First-principles data

ordered In<sub>0.2</sub>Al<sub>0.2</sub>Ga<sub>0.6</sub>N (space group P2/m) by HSE06@PBE → calculated energy gap 1.8 eV
(11-20)-oriented Cd<sub>2</sub>PCl surface (space group R3m), 10.8 Å film by HSE06+D3(BJ) → calculated energy gap 1.6 eV
TiSiGe (space group P2/c) by revPBE → calculated energy gap 0.0 eV
chromium(III) fluoride (CrF<sub>3</sub>) (space group R-3c) by HSE06 → calculated energy gap 4.6 eV
MgCdAl3GaO8 (space group R3m) by HSE06@PBE → calculated energy gap 4.8 eV
In2CTe (space group R3m), (11-20) surface, 6.0 Å film by PBE → calculated energy gap 0.3 eV
orthorhombic tridymite (silica) (space group C222<sub>1</sub>) by revPBE → calculated energy gap 6.3 eV [experiment: SiO2 (phase not stated): band gap 9.0 eV (indirect)]
Ti<sub>2</sub>CoNiSi<sub>2</sub> (space group Pmn2<sub>1</sub>) by PBEsol → calculated energy gap 0.0 eV
TiSe2, sheet by HSE06 → calculated energy gap 1.5 eV
rutile titanium dioxide (space group P4<sub>2</sub>/mnm) by r2SCAN → calculated energy gap 2.2 eV [experiment: band gap 3.05 eV (rutile, 298 K)]
Se<sub>7</sub>S (space group Cm) by PBE+D3(BJ) → calculated energy gap 0.0 eV
Bi2Sb2SeTe5 (space group Cm), (010) surface, 8.6 Å film by PBEsol → calculated energy gap 0.6 eV
(10-10)-oriented ordered In<sub>0.5</sub>Al<sub>0.5</sub>N surface (space group R-3m), 5.4 Å film by PBE → calculated energy gap 0.0 eV [experiment: In0.5Al0.5N (alloy, wurtzite, P63mc): optical gap 2.56 eV (film, sputtered on sapphire, degenerate n-type 10^20-10^21 cm-3, Burstein-Moss shifted)]
C3Si3N8 (space group Pm) by HSE06@PBE → calculated energy gap 3.7 eV
ordered Ba<sub>0.5</sub>Sr<sub>0.5</sub>TiO<sub>3</sub> (space group P4/mmm) by PBE → calculated energy gap 1.8 eV [experiment: Ba0.5Sr0.5TiO3 (alloy, Pm-3m): optical gap 3.05 eV (film, spin-coated at 5500 rpm on Si, annealed at 850 C, Tauc plot from reflectance)]
SrCaSi (space group Pnma) by PBE → calculated energy gap 0.4 eV
Mn3Ir (space group P63/mmc) by PBE+rVV10L → calculated energy gap 0.0 eV [experiment: Mn3Ir (L12 (AuCu3 type), Pm-3m): band gap 0 eV (metallic, no gap)]
ordered In<sub>0.5</sub>Ga<sub>0.5</sub>N, film with its surfaces parallel to the (11-20) planes, about 8 Å thick (on the ordered crystal's own axes), with Sb for the outermost In by PBEsol → calculated energy gap 1.3 eV
(001)-oriented orthorhombic-II hafnium oxide surface, 6.5 Å film by PBE → calculated energy gap 3.9 eV [experiment: bulk HfO2 (monoclinic, P21/c): band gap 5.8 eV]
(100)-oriented Ga<sub>2</sub>AlNP<sub>2</sub> surface (space group Imm2), 7.2 Å film by HSE06@PBE → calculated energy gap 1.3 eV
rhombohedral BiAlO<sub>3</sub> (space group R3c) by PBE → calculated energy gap 2.9 eV
BaMg<sub>2</sub>N<sub>2</sub>, film with its surfaces parallel to the (110) planes, about 11 Å thick (on the ordered crystal's own axes), with Sr for the outermost Ba by PBE → calculated energy gap 0.0 eV
Sr2N (space group R-3m), (11-20) surface, 5.7 Å film by LDA → calculated energy gap 0.0 eV
InPbTe<sub>2</sub>, film with its surfaces parallel to the (110) planes, about 13 Å thick ({100} on the underlying cubic axes) by WC → calculated energy gap 0.0 eV